DFT results

monoclinic ScOF (P21/c), -1% biaxial strain in the (001) plane by PBEsol -> effective mass of electrons 2.28 m₀
Ca₂HgO₃ (P3̄m1) by PBEsol+D3(BJ) -> effective mass of electrons 0.36 m₀